Computed values

We ran r²SCAN ΔSCF on an In atom (with a share of the trapped electrons; neighbours O at 2.08, 2.09, 2.15 and 2.22 Å; nearest metal In at 3.08 Å; 2.03 Å from the defect) at an O vacancy (charge 0; the missing O was bonded to 4 In; nearest metals In at 1.8 Å, In at 2.0 Å, In at 2.4 Å, In at 2.7 Å and In at 3.6 Å) in amorphous In-Ga-Zn oxide (In:Ga:Zn = 4:1:1) (remark: not checked against measurements; a learned potential made the glass; it may ionize in a larger cell) and found that its ΔE_B(In 3d) with respect to the pristine-film In average is -0.25 eV.
We ran r²SCAN ΔSCF on r²SCAN+rVV10 geometries on a surface Ti atom (bonded to 5 O, and to N of the adsorbate; 1.5 Å below the adsorbate-free surface's top heavy atom; one of 2 alike) beside the adsorbed product of the step O-H* + Zr(NMe2)4 → O-Zr(NMe2)3* + HNMe2 on hydroxylated anatase TiO2(001), with 4.7 terminal OH per nm² (coverage 0.78 per nm²) (remark: its lab check passed, but had no case like this; the real surface's full reconstruction is left out; its calibration, in a metal, may not carry over; the product may have lower forms; less sure, as electrons probably drifted into a level that the hole pulls down; less sure for a transition metal in a compound) and found that its BE(Ti 2p3/2) relative to E_vac of the surface prior to adsorption (single-line experimental calibration) is 463.12 eV.
We ran transition-state theory on RPBE//r²SCAN+rVV10 on the reaction O-SiCl3* + H2O → O-SiCl2(OH)* + HCl (co-reactant's ligand exchange; following O-H* + SiCl4 → O-SiCl3* + HCl; the grafted Si is bonded to one O of the surface) on amorphous InGaZnO4 with an areal OH density of 6.9 groups/nm² (1.16 nm² slab cell) (remark: r2SCAN+rVV10 missed its lab check on barriers; a lower path may exist; one patch of a glass that a learned potential made) and found that its log10 of the gas-surface reaction rate in s⁻¹ per free site at a reactant gas pressure of 1 Torr and 100 °C is -12.3, its log10 of the gas-surface reaction rate in s⁻¹ per free site at a reactant gas pressure of 1 Torr and 200 °C is -9.5, its log10 of the gas-surface reaction rate in s⁻¹ per free site at a reactant gas pressure of 1 Torr and 300 °C is -7.7, its log10 of the gas-surface reaction rate in s⁻¹ per free site at a reactant gas pressure of 1 Torr and 400 °C is -6.4, its log10 of the rate coefficient in s⁻¹ for crossing the barrier out of the adsorbed state at 100 °C is -4.5 and its log10 of the rate coefficient in s⁻¹ for crossing the barrier out of the adsorbed state at 200 °C is -1.0.
We ran rev-vdW-DF2 on an ordered monolayer of the thiol C8H18S (R-SH → RS* + ½ H2, R = octyl) on bare (100) surface of TiC (coverage 5.36 molecules nm⁻², 1 per surface cell) (remark: this kind of calculation missed its lab check; such changes were mostly too negative) and found that its work function shift ΔΦ on coating is -2.12 eV.
When the Be-Be pair (Be_{Ga}–Be_{Ga}) in gallium(III) nitride (charge -1, spin 1/2, about Cs symmetry, nucleus: Ga with 4 N at 1.95 Å, 5.13 Å from the atom with the most spin) is calculated with PBEsol on HSE06 geometries, the e²qQ/h for ⁶⁹Ga is -3.64 MHz and the Voronoi spin population of the atom is 0.003 electrons.
When the band of the skeletal bend at N bonded to two C and two Ir (mixed with the skeletal bend at Ir bonded to 9 Ir and N; antisymmetric Ir-N stretch of N bonded to two C and two Ir; the 2nd highest in wavenumber of 3 such; one mode per cell) at the reacting site after the step Hf(NMe2)4 → Hf(NMe2)3* + NMe2* on Ir(111) with no preadsorbed species (lateral cell size 1.0 nm²) is calculated with rev-vdW-DF2 (remark: not checked against measurements; the product may have lower forms), the IR intensity per cell from the dynamic dipole normal to the surface is 0.0 km/mol.
When the reaction SiCl3* + H* → SiCl2* + HCl(g) (elimination from an adsorbed fragment; the group's Cl leaves with the other site's H, and its Si atom bonds to that site) at the two atoms of one dimer (Ge-SiCl3 and Ge-H) on otherwise H-terminated Ge(001)-(2×1) (2.56 nm² slab cell) is calculated with transition-state theory on ωB97M-V//r²SCAN+rVV10 with a CCSD(T) cluster correction (remark: not checked against measurements), the log10 k (k in s⁻¹) at 300 °C is -13.1, the log10 k (k in s⁻¹) at 400 °C is -9.0 and the log10 k (k in s⁻¹) at 500 °C is -6.0.
When an O vacancy near the interface of SiO2 on the polar faces of Al0.25Ga0.75N (1.8 Å into the amorphous SiO2 from interface 2, the N face, (000-1), of Al0.25Ga0.75N against SiO2, at a site bonded to 1 Ga + 1 Si) is calculated with HISS (remark: one site in one model; the defect moves or rebonds away from this site; not converged with the cell's size; the same calculation in HSE06 missed its lab check), the E(+2/0) − E_V, with E_V of Al0.25Ga0.75N is 2.60 eV.
We ran LAK on r²SCAN geometries on rutile GeO2 (P42/mnm) with Hf on 6.25% of the Ge sites (2.2×10²¹ cm⁻³) (periodic array of neutral dopants, at the undoped r2SCAN lattice, no spin-orbit coupling) (remark: the same calculation in HSE06 missed its lab check) and found that its calculated energy gap change due to doping, between the band edges of host character is 0.319 eV.
When the reaction Mg-O-H* + Zr(NMe2)4 → Mg-O-Zr(NMe2)3* + HNMe2 (next cycle's ligand exchange; following O-H* + MgCp2 → O-Mg(C5H5)* + CpH and then O-Mg(C5H5)* + H2O → O-Mg(OH)* + CpH; the grafted Mg is bonded to two O and one OH of the surface) on α-cristobalite SiO2(101) surface with 4.9 single silanol groups/nm² (periodic cell with a 1.63 nm² cross section) is calculated with RPBE//r²SCAN+rVV10 (remark: not checked against measurements; includes a rearrangement of the surface; the starting surface has a lower form), the adsorption energy E_ads of the reactant (negative = exothermic) is -0.76 eV.
When the S-Ni pair (S_{Si}–Ni_{i}) in silicon (charge +2, atom: S with 1 Ni at 2.16 Å and 3 Si at 2.31 to 2.55 Å, part of the defect) is calculated with PBEsol ΔSCF on r²SCAN geometries (remark: such values missed their lab check, which had only other elements; one k-point can split like atoms by about 0.3 eV; less sure, as charge may have moved towards the hole), the S 2p BE shift referenced to the sulfur-on-silicon defect with charge 0 is 0.92 eV.
When V on Si's site in TiSi2 (Fddd) (rich limits set by the pure elements or spontaneous vacancies, ignoring other compounds) is calculated with PBEsol on r²SCAN geometries (remark: not checked against measurements), the V impurity formation energy in the Ti-rich limit, referenced to bulk V is 0.49 eV and the V impurity formation energy in the Si-rich limit, referenced to bulk V is 1.49 eV.